First-principles data

formula; symmetry; case; functional; remark; result
SnCa₄S₅; No. 79; p-type transport; HSE06 with spin–orbit coupling; -; "highest power factor normalised by the relaxation time at 300 K 39 ×10¹⁰ W/(m K² s); highest power factor normalised by the relaxation time at 600 K 58 ×10¹⁰ W/(m K² s); highest power factor normalised by the relaxation time at 900 K 68 ×10¹⁰ W/(m K² s)"
ordered SnSe₀.₅S₁.₅; No. 6; -; r²SCAN with spin–orbit coupling; The undoped crystal's own electrons and holes change the coefficient by 10 μV/K or more up to 10¹⁸ per cm³ at 900 K, and the second set's often at heavier doping and lower temperature too. Those values hang on the gap, and on giving electrons and holes the same relaxation time. r2SCAN usually makes a gap too narrow. HSE06 gives these bands a gap of 1.75 eV; 900 K conductivity-to-relaxation-time ratio (undoped) 0.0049 ×10¹⁸ per Ω m s